DFT results

Crystal & Case & Functional & Remark & min. Hirshfeld spin population of one OCH3 group & Maximum Hirshfeld spin population on a single methoxide ligand \\
\hline
gaseous GeH2(OMe)2⁺ & doublet, cation of: dimethoxygermane & ωB97X-D3(BJ) & - & 0.00 & 0.96 \\
gaseous GeMe(OMe)3⁻ & doublet, anion of: trimethoxy(methyl)germane & ωB97X-D3(BJ) & the ion is at best metastable & 0.03 & 0.19 \\
gaseous Ti(C5Me5)(OMe)3⁻ & doublet, anion of: trimethoxo(pentamethylcyclopentadienyl)titanium & ωB97X-D3(BJ) & - & 0.03 & 0.04 \\
gaseous TaO(OMe)3⁻ & doublet, anion of: trimethoxooxotantalum & ωB97X-D3(BJ) & the ion is at best metastable & 0.05 & 0.07 \\
gaseous HfCl(OMe)3⁺ & doublet, cation of: chlorotrimethoxohafnium & ωB97X-D3(BJ) & - & 0.02 & 0.96 \\
gaseous Zr(NHMe)(OMe)3⁻ & doublet, anion of: trimethoxo(methylamido)zirconium & ωB97X-D3(BJ) & the ion is at best metastable & 0.03 & 0.07 \\
gaseous SiEt(OMe)2 & name: ethyldimethoxosilicon & ωB97X-D3(BJ) & - & 0.09 & 0.10 \\
gaseous Hf(SiH3)(OMe)3⁻ & doublet, anion of: trimethoxo(silyl)hafnium & ωB97X-D3(BJ) & the ion is at best metastable & 0.03 & 0.05 \\
gaseous SiH(OMe)3⁺ & doublet, cation of: trimethoxysilane & ωB97X-D3(BJ) & - & 0.03 & 0.84 \\
gaseous Ti(SiH3)(OMe)3⁻ & doublet, anion of: trimethoxo(silyl)titanium & ωB97X-D3(BJ) & - & 0.01 & 0.05 \\